According to GW (G0W0 from r2SCAN), a neutral Te vacancy (V_{Te}) (site 3 of 4) in MgCd5S2Te4 (No. 8) (24-atom cell) has a theoretical largest eigenvalue gap in the neighborhood of the Fermi level of 1.534 eV and a theoretical E_gap (HOMO-LUMO) of 1.534 eV.